Relaxed structures from a DFT study of W on C's site at the 90° Shockley partial in C (Fd-3m)

They can include metastable forms and reference structures, such as a clean host or a free molecule. Learned potentials proposed many of the starting structures, and made any amorphous part.

The defect in the dipole's cell (C575W), relaxed in r2SCAN:
576
Lattice="12.3639 -12.4029 0.0097 13.8274 12.4029 -0.0127 0 0 10.0687" pbc="T T T"
C 12.923 -10.567 0.022
C 14.335 -10.038 0.021
C 9.92 -8.504 0.013
C 14.276 -8.496 0.014
C 11.368 -7.984 0.013
C 15.698 -7.969 0.009
C 6.927 -6.437 0.005
C 11.343 -6.432 0.01
C 15.682 -6.448 0.006
C 12.799 -5.924 0.009
C 12.818 -4.38 0.007
C 18.565 -3.972 0.003
C 14.28 -3.88 0.004
C 5.401 -3.84 0.004
C 9.9 -3.834 0.005
C 22.807 -2.403 0.015
C 9.962 -2.283 0.008
C 14.35 -2.336 0.002
C 2.357 -1.811 0.021
C 11.478 -1.788 0.006
C 24.063 -0.277 0.009
C 2.194 -0.245 0.039
C 11.631 -0.244 0.016
C 22.584 0.212 0.013
C 0.706 0.267 0.025
C 4.981 0.317 0.049
C 13.118 0.258 0.003
C 13.259 1.804 0.004
C 22.374 1.799 0.01
C 4.834 1.89 0.009
C 9.001 1.928 0.018
C 14.752 2.31 0
C 23.814 2.343 0.007
C 10.434 2.376 0.006
C 10.489 3.9 0.004
C 14.822 3.858 0.001
C 11.936 4.395 0.003
C 16.307 4.365 0
C 20.773 4.396 -0.007
C 7.637 5.94 -0.005
C 11.955 5.927 0.004
C 16.32 5.925 0.001
C 9.077 6.435 0.009
C 13.4 6.442 0.002
C 17.788 6.456 -0.001
C 9.067 7.947 0.016
C 13.38 7.985 0.003
C 17.766 8.018 -0.002
C 10.491 8.472 0.005
C 14.818 8.508 0.002
C 14.753 10.055 0.005
C 11.84 10.553 0.004
C 8.778 0.447 0.173
C 7.275 0.458 0.844
C 6.948 1.942 1.139
C 7.664 -3.804 1.234
C 7.675 -2.227 1.204
C 9.265 -1.736 1.25
C 15.296 0.233 1.242
C 16.992 2.269 1.249
C 8.329 2.473 1.248
C 5.481 4.452 1.23
C 10.754 -10.577 1.279
C 12.178 -10.047 1.279
C 12.11 -8.5 1.274
C 16.424 -8.475 1.262
C 9.176 -7.974 1.272
C 13.544 -7.983 1.272
C 9.147 -6.419 1.266
C 13.523 -6.443 1.268
C 17.838 -6.449 1.253
C 19.283 -5.964 1.263
C 6.183 -5.922 1.268
C 10.612 -5.908 1.269
C 14.964 -5.936 1.265
C 19.279 -4.466 1.271
C 10.624 -4.355 1.267
C 14.981 -4.407 1.264
C 6.171 -4.337 1.26
C 20.704 -3.95 1.299
C 12.104 -3.856 1.267
C 16.425 -3.922 1.261
C 16.48 -2.399 1.257
C 20.685 -2.43 1.309
C 3.127 -2.317 1.278
C 12.172 -2.312 1.267
C 17.918 -1.951 1.262
C 22.095 -1.914 1.287
C 4.588 -1.758 1.285
C 13.66 -1.811 1.261
C 18.052 -0.461 1.251
C 21.988 -0.405 1.303
C 13.799 -0.266 1.256
C 4.436 -0.198 1.346
C 9.518 -0.189 1.312
C 2.892 0.293 1.309
C 10.976 0.283 1.282
C 24.744 0.254 1.269
C 11.105 1.831 1.268
C 15.455 1.778 1.252
C 2.713 1.854 1.273
C 20.059 2.098 1.253
C 12.571 2.328 1.264
C 4.101 2.4 1.262
C 21.604 2.361 1.267
C 17.04 3.838 1.255
C 12.64 3.871 1.261
C 21.551 3.907 1.263
C 8.348 3.957 1.257
C 9.787 4.425 1.261
C 14.107 4.379 1.259
C 18.531 4.364 1.261
C 9.799 5.936 1.265
C 14.127 5.926 1.26
C 18.534 5.94 1.26
C 11.235 6.442 1.262
C 15.587 6.444 1.259
C 11.219 7.97 1.264
C 15.564 7.998 1.26
C 12.644 8.496 1.262
C 17.019 8.533 1.26
C 12.583 10.04 1.262
C 13.998 10.571 1.262
C 13.855 12.142 1.264
W 20.013 0.248 1.46
C 7.372 -0.157 2.318
C 6.207 2.467 2.436
C 12.928 -10.566 2.539
C 14.338 -10.035 2.539
C 9.922 -8.505 2.534
C 14.277 -8.496 2.531
C 11.369 -7.984 2.533
C 15.7 -7.974 2.526
C 15.683 -6.451 2.524
C 6.926 -6.44 2.531
C 11.344 -6.433 2.529
C 17.119 -5.951 2.518
C 8.4 -5.904 2.523
C 12.799 -5.925 2.527
C 12.817 -4.381 2.525
C 17.127 -4.446 2.523
C 8.399 -4.327 2.513
C 18.566 -3.983 2.53
C 14.279 -3.881 2.523
C 5.433 -3.81 2.524
C 9.894 -3.828 2.527
C 18.567 -2.506 2.545
C 22.818 -2.409 2.538
C 9.945 -2.273 2.531
C 14.346 -2.339 2.52
C 5.389 -2.215 2.517
C 15.807 -1.853 2.515
C 2.35 -1.814 2.533
C 11.471 -1.784 2.531
C 7.022 -1.694 2.452
C 15.941 -0.299 2.505
C 24.087 -0.277 2.536
C 2.19 -0.244 2.544
C 11.624 -0.242 2.545
C 17.418 0.139 2.482
C 22.605 0.21 2.527
C 0.714 0.267 2.532
C 13.119 0.259 2.529
C 17.678 1.72 2.512
C 13.261 1.804 2.521
C 22.377 1.798 2.529
C 4.809 1.94 2.528
C 8.969 1.877 2.516
C 14.755 2.309 2.514
C 23.819 2.344 2.525
C 10.419 2.353 2.523
C 10.48 3.89 2.519
C 14.824 3.858 2.515
C 6.203 3.961 2.472
C 7.634 4.45 2.507
C 11.933 4.388 2.519
C 16.31 4.365 2.514
C 20.775 4.389 2.53
C 7.638 5.948 2.517
C 11.953 5.923 2.519
C 16.324 5.929 2.516
C 9.079 6.439 2.524
C 13.4 6.439 2.518
C 17.796 6.461 2.518
C 9.071 7.949 2.536
C 13.38 7.982 2.519
C 17.777 8.034 2.516
C 10.496 8.469 2.527
C 14.817 8.506 2.518
C 14.751 10.053 2.519
C 11.85 10.55 2.524
C 8.825 0.318 2.553
C 19.294 2.299 2.561
C 19.267 3.864 2.558
C 19.938 -1.955 2.679
C 5.03 0.445 2.7
C 19.574 -0.539 3.204
C 6.522 0.453 3.378
C 18.102 -0.481 3.674
C 6.851 1.93 3.671
C 10.757 -10.581 3.799
C 12.18 -10.048 3.798
C 12.111 -8.502 3.793
C 16.423 -8.469 3.789
C 9.168 -7.995 3.793
C 13.545 -7.983 3.791
C 9.141 -6.431 3.785
C 13.523 -6.444 3.787
C 17.842 -6.448 3.773
C 19.285 -5.96 3.786
C 6.181 -5.923 3.788
C 10.609 -5.915 3.786
C 14.965 -5.936 3.784
C 19.289 -4.461 3.795
C 10.622 -4.36 3.784
C 14.981 -4.408 3.783
C 6.17 -4.34 3.781
C 20.726 -3.971 3.817
C 12.104 -3.859 3.784
C 16.424 -3.921 3.781
C 7.659 -3.806 3.771
C 16.468 -2.402 3.783
C 3.118 -2.327 3.785
C 12.173 -2.314 3.784
C 7.667 -2.224 3.753
C 17.889 -1.966 3.78
C 22.094 -1.903 3.792
C 4.556 -1.759 3.781
C 13.659 -1.812 3.779
C 9.226 -1.737 3.809
C 13.798 -0.265 3.78
C 21.973 -0.326 3.783
C 4.288 -0.191 3.844
C 15.283 0.234 3.766
C 2.843 0.287 3.812
C 10.926 0.289 3.817
C 24.768 0.25 3.786
C 11.096 1.831 3.786
C 15.448 1.782 3.771
C 2.709 1.858 3.791
C 12.569 2.327 3.779
C 16.978 2.279 3.764
C 21.606 2.305 3.805
C 4.101 2.416 3.789
C 8.294 2.392 3.758
C 17.033 3.843 3.772
C 8.331 3.919 3.765
C 12.64 3.87 3.777
C 21.535 3.867 3.788
C 5.485 4.448 3.752
C 9.778 4.406 3.775
C 14.107 4.377 3.775
C 18.525 4.374 3.791
C 9.794 5.925 3.779
C 14.127 5.924 3.776
C 18.53 5.944 3.783
C 11.236 6.432 3.778
C 15.586 6.441 3.775
C 11.223 7.957 3.779
C 15.563 7.994 3.775
C 12.648 8.491 3.778
C 17.014 8.528 3.774
C 12.592 10.034 3.779
C 14.006 10.569 3.78
C 13.874 12.141 3.782
C 20.719 -2.473 3.855
C 9.372 -0.193 3.857
C 20.156 1.736 3.861
C 20.512 0.151 4.066
C 6.429 -0.177 4.832
C 14.279 -8.494 5.05
C 15.701 -7.965 5.045
C 6.922 -6.451 5.047
C 11.341 -6.436 5.046
C 15.687 -6.441 5.042
C 8.396 -5.918 5.04
C 12.798 -5.925 5.045
C 17.127 -5.939 5.035
C 12.816 -4.381 5.043
C 17.141 -4.422 5.039
C 8.401 -4.341 5.029
C 14.279 -3.879 5.04
C 5.4 -3.84 5.039
C 9.897 -3.838 5.041
C 22.827 -2.427 5.045
C 5.341 -2.287 5.03
C 9.96 -2.285 5.043
C 14.345 -2.335 5.039
C 11.476 -1.789 5.041
C 15.81 -1.845 5.032
C 6.796 -1.72 4.964
C 15.974 -0.297 5.005
C 24.098 -0.288 5.037
C 17.509 0.174 4.967
C 22.65 0.184 5.019
C 13.114 0.259 5.036
C 17.694 1.731 5.001
C 13.258 1.804 5.037
C 4.835 1.89 5.043
C 14.751 2.311 5.031
C 6.209 2.447 4.968
C 10.434 2.375 5.039
C 19.268 3.827 5.043
C 6.199 3.95 5
C 10.489 3.899 5.037
C 14.821 3.858 5.034
C 7.633 4.437 5.022
C 11.937 4.393 5.036
C 16.306 4.363 5.033
C 20.76 4.362 5.04
C 7.639 5.937 5.029
C 11.957 5.925 5.037
C 16.32 5.924 5.034
C 9.082 6.426 5.042
C 13.402 6.44 5.036
C 17.788 6.455 5.037
C 13.383 7.981 5.037
C 17.765 8.018 5.034
C 10.502 8.456 5.036
C 14.82 8.507 5.036
C 14.756 10.053 5.039
C 11.857 10.541 5.036
C 12.93 -10.567 5.059
C 14.339 -10.037 5.057
C 9.916 -8.517 5.053
C 11.366 -7.988 5.051
C 18.59 -3.942 5.051
C 18.624 -2.416 5.06
C 2.359 -1.812 5.056
C 2.199 -0.245 5.076
C 11.629 -0.244 5.05
C 0.718 0.266 5.064
C 4.981 0.317 5.084
C 22.382 1.765 5.056
C 9.001 1.927 5.051
C 19.26 2.237 5.054
C 23.818 2.334 5.05
C 9.077 7.932 5.054
C 20.078 -1.951 5.15
C 8.778 0.447 5.207
C 20.431 -0.458 5.476
C 7.275 0.457 5.878
C 7.674 -2.228 6.238
C 21.908 -0.452 6.165
C 18.073 -0.332 6.249
C 6.948 1.941 6.173
C 10.756 -10.584 6.315
C 12.179 -10.05 6.315
C 12.11 -8.503 6.309
C 16.425 -8.475 6.297
C 9.151 -8.02 6.307
C 13.545 -7.983 6.307
C 9.131 -6.443 6.301
C 13.524 -6.442 6.303
C 17.84 -6.45 6.287
C 19.284 -5.97 6.296
C 6.18 -5.928 6.303
C 10.604 -5.922 6.304
C 14.968 -5.931 6.3
C 19.289 -4.474 6.304
C 10.618 -4.362 6.302
C 14.986 -4.398 6.297
C 6.169 -4.339 6.294
C 20.722 -3.989 6.337
C 12.1 -3.86 6.302
C 16.436 -3.904 6.295
C 7.662 -3.807 6.269
C 16.492 -2.368 6.29
C 3.127 -2.317 6.313
C 12.168 -2.313 6.302
C 22.118 -1.955 6.307
C 17.94 -1.897 6.293
C 4.588 -1.758 6.32
C 13.654 -1.811 6.296
C 9.264 -1.737 6.284
C 13.793 -0.265 6.29
C 9.517 -0.189 6.346
C 15.285 0.236 6.274
C 24.747 0.246 6.301
C 2.893 0.293 6.346
C 10.975 0.283 6.317
C 19.898 1.701 6.35
C 11.105 1.831 6.302
C 15.45 1.781 6.285
C 2.714 1.854 6.308
C 21.544 2.221 6.307
C 12.571 2.329 6.298
C 16.98 2.274 6.284
C 4.102 2.4 6.296
C 8.33 2.471 6.282
C 17.034 3.836 6.289
C 21.497 3.826 6.296
C 12.64 3.871 6.296
C 8.35 3.954 6.29
C 18.53 4.349 6.299
C 9.789 4.419 6.294
C 14.106 4.378 6.294
C 5.482 4.451 6.264
C 9.803 5.926 6.298
C 14.126 5.925 6.295
C 18.533 5.935 6.294
C 11.239 6.436 6.297
C 15.586 6.443 6.293
C 11.225 7.962 6.299
C 15.564 7.997 6.295
C 12.648 8.491 6.297
C 17.018 8.534 6.294
C 12.59 10.032 6.296
C 14.001 10.567 6.298
C 13.858 12.138 6.302
C 20.719 -2.497 6.371
C 4.436 -0.198 6.382
C 19.526 0.15 6.454
C 7.372 -0.157 7.352
C 17.12 -5.95 7.549
C 8.397 -4.332 7.545
C 18.568 -3.981 7.55
C 15.807 -1.843 7.545
C 7.021 -1.694 7.486
C 15.937 -0.291 7.534
C 24.042 -0.291 7.536
C 17.397 0.178 7.503
C 22.519 0.196 7.507
C 22.35 1.765 7.543
C 6.207 2.465 7.47
C 6.203 3.959 7.505
C 7.634 4.445 7.541
C 16.307 4.365 7.55
C 7.639 5.94 7.549
C 17.794 6.464 7.548
C 17.776 8.036 7.547
C 12.927 -10.567 7.573
C 14.338 -10.036 7.573
C 9.911 -8.521 7.563
C 14.277 -8.497 7.565
C 11.363 -7.992 7.564
C 15.7 -7.974 7.56
C 6.921 -6.452 7.558
C 11.34 -6.439 7.561
C 15.684 -6.45 7.557
C 8.394 -5.914 7.554
C 12.798 -5.927 7.56
C 12.816 -4.382 7.558
C 17.13 -4.442 7.551
C 14.279 -3.878 7.555
C 5.432 -3.809 7.557
C 9.892 -3.831 7.56
C 18.582 -2.497 7.55
C 22.823 -2.411 7.571
C 9.944 -2.274 7.565
C 14.346 -2.336 7.551
C 5.389 -2.215 7.551
C 19.971 -1.974 7.627
C 2.349 -1.814 7.569
C 11.47 -1.785 7.566
C 2.188 -0.245 7.581
C 11.623 -0.242 7.58
C 0.709 0.265 7.569
C 8.825 0.318 7.588
C 13.118 0.26 7.564
C 17.661 1.735 7.565
C 13.261 1.805 7.557
C 4.81 1.939 7.562
C 8.969 1.877 7.551
C 19.251 2.246 7.594
C 14.754 2.31 7.551
C 23.805 2.327 7.551
C 10.42 2.352 7.558
C 19.263 3.831 7.57
C 10.481 3.888 7.555
C 14.822 3.858 7.551
C 11.933 4.388 7.555
C 20.759 4.361 7.554
C 11.954 5.922 7.556
C 16.322 5.929 7.55
C 9.085 6.422 7.558
C 13.4 6.438 7.555
C 9.08 7.919 7.567
C 13.38 7.981 7.555
C 10.499 8.461 7.562
C 14.817 8.506 7.554
C 14.75 10.052 7.555
C 11.848 10.546 7.554
C 5.03 0.444 7.735
C 19.657 -0.472 7.829
C 6.521 0.452 8.412
C 18.129 -0.469 8.637
C 6.851 1.93 8.706
C 10.743 -10.583 8.826
C 12.173 -10.051 8.828
C 12.108 -8.504 8.824
C 16.422 -8.471 8.823
C 9.165 -7.997 8.819
C 13.543 -7.985 8.823
C 17.839 -6.453 8.805
C 9.14 -6.431 8.815
C 13.522 -6.444 8.819
C 19.282 -5.967 8.814
C 6.18 -5.921 8.814
C 10.608 -5.915 8.818
C 14.964 -5.936 8.815
C 19.282 -4.473 8.816
C 10.622 -4.36 8.816
C 14.981 -4.406 8.813
C 6.17 -4.339 8.812
C 20.722 -3.989 8.825
C 12.104 -3.859 8.817
C 16.425 -3.92 8.808
C 7.659 -3.805 8.803
C 20.702 -2.504 8.83
C 16.475 -2.393 8.801
C 3.117 -2.327 8.819
C 12.174 -2.314 8.817
C 7.667 -2.224 8.786
C 17.906 -1.958 8.782
C 22.075 -1.9 8.82
C 4.556 -1.759 8.816
C 13.661 -1.811 8.813
C 9.226 -1.737 8.843
C 13.801 -0.264 8.815
C 21.936 -0.321 8.794
C 15.287 0.236 8.802
C 20.483 0.161 8.838
C 2.841 0.287 8.847
C 24.723 0.251 8.811
C 20.131 1.748 8.837
C 11.096 1.831 8.822
C 15.448 1.783 8.813
C 2.708 1.857 8.825
C 12.569 2.327 8.815
C 16.974 2.28 8.813
C 21.591 2.306 8.814
C 4.101 2.415 8.823
C 8.294 2.391 8.793
C 17.032 3.846 8.81
C 8.331 3.918 8.801
C 12.64 3.87 8.813
C 21.531 3.868 8.809
C 5.483 4.446 8.784
C 9.778 4.404 8.813
C 14.107 4.378 8.811
C 18.522 4.386 8.804
C 9.794 5.923 8.817
C 14.126 5.924 8.812
C 18.528 5.95 8.803
C 11.234 6.433 8.815
C 15.585 6.441 8.81
C 11.219 7.962 8.817
C 15.562 7.994 8.81
C 12.644 8.494 8.815
C 17.014 8.529 8.808
C 12.584 10.04 8.815
C 13.999 10.57 8.815
C 13.853 12.139 8.811
C 4.287 -0.192 8.878
C 9.372 -0.193 8.892
C 10.927 0.289 8.852
C 6.429 -0.177 9.867
C 6.797 -1.72 9.998
C 20.02 -0.59 9.963
C 15.986 -0.3 10.038
C 17.546 0.156 10.015
C 6.209 2.447 10.002
C 19.264 3.878 10.04
C 6.198 3.95 10.035
C 8.402 -5.906 10.07
C 17.119 -5.949 10.066
C 17.127 -4.441 10.068
C 8.404 -4.336 10.061
C 18.579 -2.48 10.062
C 5.341 -2.287 10.064
C 19.996 -2.021 10.057
C 15.819 -1.849 10.062
C 17.714 1.73 10.054
C 19.294 2.321 10.05
C 7.632 4.439 10.056
